{"compound": "Cu3BaO4", "space_group": "Cmmm", "method": "HSE", "remark": "doubtful: it includes the strain energy of another functional's geometry", "E_f [eV atom⁻¹]": -1.26}
{"compound": "Mg2Sr3P4", "space_group": "C2/m", "system": "+2% (100) biaxial strain", "method": "vdW-DF2", "energy difference ΔE with respect to the unstrained lattice [meV/atom]": 6.024, "mean in-plane normal stress in the tension-positive convention [GPa]": 1.833}
{"compound": "GaV4B", "space_group": "P4/mcc", "method": "PET-OMAD-S (machine-learned potential)", "C44 [GPa]": 143.9, "Poisson's ratio (Voigt–Reuss–Hill average)": 0.262, "polycrystalline P-wave velocity [km/s]": 7.085, "polycrystalline transverse sound velocity [km/s]": 4.025, "Debye temperature from elastic constants [K]": 582.8}
{"compound": "RuAg3F7", "space_group": "Cm", "method": "r²SCAN", "remark": "doubtful: it includes the strain energy of another functional's geometry", "E_f [eV atom⁻¹]": -1.54}